{"compound": "NiS2(0001)", "space_group": "P-3m1", "system": "ISPIN = 1", "method": "r²SCAN", "ionization energy [eV]": 5.92}
{"compound": "BeInF3(001)", "space_group": "Pnma", "method": "r2SCAN+rVV10", "ionization energy [eV]": 5.99}
{"compound": "Ce2N2Te", "space_group": "C2/m", "system": "(001) surface", "method": "r2SCAN+rVV10", "ionization energy [eV]": 4.71}
{"compound": "AlTaO4(010)", "space_group": "P2/c", "method": "r²SCAN", "ionization energy [eV]": 7.49}
{"compound": "Be4P6N12S(100)", "space_group": "I-43m", "method": "r²SCAN", "ionization energy [eV]": 6.49}
{"compound": "ScPO4(110)", "space_group": "Cmcm", "method": "r²SCAN", "ionization energy [eV]": 6.13}
{"compound": "BaSiN2(010)", "space_group": "Cmce", "method": "r2SCAN+rVV10", "ionization energy [eV]": 1.74}
{"compound": "B1 YN(100)", "method": "r2SCAN+rVV10", "ionization energy [eV]": 3.39}
{"compound": "BeCN2(011)", "space_group": "Pnma", "method": "r2SCAN+rVV10", "ionization energy [eV]": 5.65}
{"compound": "AlOF", "space_group": "Pmn21", "system": "(010) surface", "method": "r²SCAN", "ionization energy [eV]": 7.53}
{"compound": "Th2N2S(01-11)", "space_group": "P-3m1", "method": "r²SCAN", "ionization energy [eV]": 4.51}
{"compound": "Ag2HfCl6(0001)", "space_group": "P-31m", "method": "rev-vdW-DF2", "ionization energy [eV]": 6.97}
{"compound": "In2O3(0001)", "space_group": "P-3m1", "method": "r2SCAN+rVV10", "ionization energy [eV]": 7.75, "measured": "In2O3 (Ia-3): ionisation energy = 8.15 eV"}
{"compound": "Th5O8Te2", "space_group": "I4/mmm", "system": "(001) surface", "method": "r2SCAN+rVV10", "ionization energy [eV]": 6.01}
{"compound": "Tl2Zn3O4(110)", "space_group": "C2/c", "method": "r2SCAN+rVV10", "ionization energy [eV]": 4.80}
{"compound": "SnS2(0001)", "space_group": "P63/mmc", "method": "r2SCAN+rVV10", "ionization energy [eV]": 7.10, "measured": "SnS2 (P-3m1): ionisation energy = 6.54 eV"}